SrNi4O8 [R-3m, no. 166] | DFT-HSE06 | net magnetic moment: 0.00 μB/atom
BaIn2 [Imma, no. 74] | DFT-r2SCAN | density: 6.23 g/cm³ | energy above competing phases: -74 meV/atom | cohesive energy: 2.93 eV/atom | states at Fermi level: 0.19 per eV per atom
TiGeO4 [Cmmm, no. 65], (100) surface | DFT-r2SCAN | ionization energy: 7.82 eV
LiCo5S8 [F-43m] | DFT-r2SCAN | formation energy: -0.60 eV/atom
AgO [P21/c], (10-1) surface | DFT-r2SCAN | surface energy: 1.03 J/m2
Cu3SiO4 [I-42m] | r2SCAN+U+rVV10 | density: 5.36 g/cm³ | energy above competing phases: 96 meV/atom
K2LiAlH6 [R-3m, no. 166] | DFT-r2SCAN | formation energy: -0.37 eV/atom
Bi3O2S3 [I4/mmm] | r2SCAN+rVV10 | density: 7.63 g/cm³ | energy above competing phases: 31 meV/atom | cohesive energy: 3.66 eV/atom
paramelaconite (Cu4O3) | r2SCAN+U+rVV10 | net magnetic moment: 0.00 μB/atom
Fe2NiB [Pnma] | DFT-r2SCAN | bulk modulus: 204 GPa
Li4Ni3Sn5O16 [P1, no. 1] | r2SCAN+U | formation energy: -1.80 eV/atom
berlinite (AlPO4) [P3121], (01-11) surface | DFT-r2SCAN | surface energy: 1.20 J/m2
hexagonal iron monogermanide [P6/mmm, no. 191], (10-13) surface | DFT-r2SCAN | surface energy: 1.36 J/m2
Cu2CdSnTe2Se2 [C2, no. 5] | DFT-HSE06 | computed least direct gap: 0.68 eV | computed band gap with spin-orbit coupling: 0.54 eV
Ti2PdCu2 [Immm, no. 71] | DFT-r2SCAN | net magnetic moment: 0.00 μB/atom
Sc5Ru4Pb [R-3m, no. 166] | DFT-r2SCAN | volume: 17.6 Å³/atom
vanadium(IV) oxide(M1) | G₀W₀@HSE06 | least direct gap within one spin by G0W0 from HSE06: 1.95 eV | splitting of the conduction edge between the spins by G0W0 from HSE06: 0.72 eV | band gap by G0W0 from HSE06: 1.85 eV | splitting of the valence edge between the spins by G0W0 from HSE06: 1.75 eV; vs experimental value: band gap 0.7 eV (monoclinic M1, approximate, insulating phase below 68 C)
ZnAsP [I2_12_12_1, no. 24] | DFT-HSE06 | computed least direct gap: 2.17 eV
NiCrO4 (nickel(II) chromate) [Cmcm, no. 63] | r2SCAN+DMFT at 600 K | magnetic ions' share of the states at the poorer edge of the gap by DMFT, taken as 0 if there is no gap or a wide band sets it: 4 %
cubic SrVO3 [Pm-3m, no. 221], (110) surface | DFT-r2SCAN | work function: 4.12 eV
spinel cadmium manganite | DFT-r2SCAN | density: 5.70 g/cm³ | energy above competing phases: -17 meV/atom | cohesive energy: 4.57 eV/atom
TiV2O4 [Fd-3m] | r2SCAN+U+rVV10 | bulk modulus: 186 GPa
AgScSe2 [P212121] | DFT-r2SCAN | computed band gap: 1.08 eV
Fe2Si3 [P-3m1, no. 164] | DFT-r2SCAN | net magnetic moment: 0.00 μB/atom